Calculated properties

amorphous InGaZnO4 of low density (4.75 g/cm³), O atom (bonded to 3 In; 3.40 Å from the defect) at interstitial H (charge -1; as a hydroxyl; nearest metals In at 2.5 Å, Zn at 2.5 Å, In at 2.8 Å, Ga at 2.9 Å and In at 3.0 Å); r2SCAN (remark: such values missed their lab check; a learned potential made the glass; metals trap two of the electrons, and in HSE06 such forms are almost never as stable as charge +1); quadrupole coupling C_Q of ¹⁷O 5.45 MHz; field-gradient asymmetry η 0.58